Simulation summary

The (001) surface of Ta2Bi4O11 (space group P-1) was studied in band alignment (HSE06, as a correction to r2SCAN), where its HSE06 barrier min(Φe, Φh) for injection from InP at the most stable surface equals 0.81 eV.